Computed values

With PBE barriers and bonds in kinetic Monte Carlo, we obtain for Pd on Rh(100), at 390 K and 0.3 ML/s a log₁₀(N_isl/cm⁻²) of 12.90 and a proportion of seed left uncovered after 1 monolayers of 19.3 %.